Calculated properties

LAK on r²SCAN geometries run on a-InGaZnO4 cooled at a rate of 270 × 10¹² K/s, O atom (bonded to 3 In and 1 Zn; 2.94 Å from the defect) at an O vacancy holding one H (charge -1; as H on metal; the missing O was bonded to 2 In and 2 Zn; nearest metals Zn at 1.9 Å, In at 2.0 Å, In at 2.5 Å, Zn at 2.8 Å and In at 3.5 Å) (remark: such values missed their lab check; a learned potential made the glass; metals trap two of the electrons, and in HSE06 such forms are almost never as stable as charge +1; includes a lasting rearrangement of the glass) finished: quadrupole coupling C_Q of ¹⁷O = -1.17 MHz